Computed values

With r²SCAN, we obtain for In3BAs3Sb (space group Pm) a mean distance from the B site to its 4 nearest neighbours of 2.316 Å.

With r²SCAN, we obtain for InBY4Sb6 (space group Cm) a mean distance from the B site to its 4 nearest neighbours of 2.542 Å.

With HSE06, we obtain for BInN4Sc2 (space group Pm) a mean distance from the B site to its 4 nearest neighbours of 1.766 Å.

With r²SCAN, we obtain for As3B2Ga2N (space group Cm) a mean distance from the B site to its 4 nearest neighbours of 2.049 Å.